Simulation summary

Compound, Case, Functional, Remark, Al 2p3/2 BE shift from the substrate signal [eV]
"Al2O3(0001) (α phase, clean surface)", "surface Al atom (bonded to 3 O, and to Cl of the adsorbate; 0.3 Å above the adsorbate-free surface's top heavy atom; one of 3 alike) beside reacted SnCl4 (split into Cl3Sn (on Al and O) and Cl (on Al)), coverage 0.73 per nm²", PBEsol ΔSCF on r2SCAN+rVV10 geometries, "its lab check passed, but had no case like this; other products may be lower", 0.82